Simulation summary

Calculations on the YO + Cl channel of gas-phase YOCl dissociation with PBE0-D3(BJ)//ωB97X-D3(BJ) (remark: not checked against measurements) yield a dissociation energy at 0 K of 4.65 eV.
With B2GP-PLYP-D3(BJ)//ωB97X-D3(BJ), we obtain for the gas-phase dissociation Rh(EtCp)(cod) → Rh(cod) + EtCp (cod: 1,5-cyclooctadiene) (remark: not checked against measurements) a dissociation energy at 0 K of 4.35 eV.
With B2GP-PLYP-D3(BJ)//ωB97X-D3(BJ), we obtain for the gas-phase dissociation Cu(acac)(OH2) → Cu(acac) + H2O (acac: acetylacetonato) (remark: not checked against measurements) a dissociation energy at 0 K of 0.69 eV.
With CCSD(T)//ωB97X-D3(BJ), we obtain for the BCl(OH$_2$) + Cl channel of gas-phase BCl$_2$(OH$_2$) dissociation (remark: not checked against measurements; a ligand is only loosely held, with no true bond) a dissociation energy at 0 K of 3.50 eV.